Simulation summary

Li3SrPd [I4mm], (110) surface
functional: DFT (r2SCAN)
work function: 2.70 eV